When a Zn atom (bonded to 4 O; 3.70 Å from the defect) at an O vacancy (charge +2; the missing O was bonded to 2 In and 2 Zn; nearest metals Zn at 2.0 Å, In at 2.4 Å, Zn at 2.6 Å, In at 2.9 Å and Zn at 3.3 Å) in amorphous In-Zn oxide (In:Zn = 1:5) is calculated with r²SCAN (remark: not checked against measurements; a learned potential made the glass; without the cell's charged background, about 0.2 eV higher per unit of positive charge; with the core hole its sign may differ), the initial-state Zn 1s core-level binding energy shift relative to the Zn average in the defect-free film is 0.10 eV and the initial-state Zn 1s core-level binding energy shift relative to the same atom in the defect-free structure is -0.09 eV.
When a Zn atom (bonded to 4 O; 3.57 Å from the defect) at an O vacancy holding one H (charge +1; as H on metal; the missing O was bonded to 1 In and 3 Zn; nearest metals Zn at 1.7 Å, In at 1.9 Å, Zn at 2.2 Å, Zn at 2.7 Å and In at 3.3 Å) in amorphous InZnO_x (In/Zn = 1/2) is calculated with r²SCAN (remark: not checked against measurements; a learned potential made the glass; without the cell's charged background, about 0.2 eV higher per unit of positive charge; with the core hole its sign may differ), the initial-state Zn 1s core-level binding energy shift relative to the Zn average in the defect-free film is 0.20 eV and the initial-state Zn 1s core-level binding energy shift relative to the same atom in the defect-free structure is 0.20 eV.